Calculated properties

Calculations on a surface Ru atom (bonded to 2 H and 9 Ru, and to N of the adsorbate; 0.1 Å above the adsorbate-free surface's top heavy atom; one of 2 alike) beside intact adsorbed NH2 on (0001) surface of ruthenium with every fcc hollow occupied by one hydrogen atom (coverage 0.99 × 10¹⁴ cm⁻²) with r²SCAN+rVV10 (remark: at best metastable, as a reacted form is lower; a bond of the surface opens) yield a minimum Ru–H bond length of 1.84 angstrom, a longest Ru–H bond of 1.87 angstrom, a smallest bonded Ru–Ru distance of 2.56 angstrom, a maximum Ru–Ru bond length of 2.80 angstrom and a r(Ru_surf–N_ads) of 2.09 angstrom.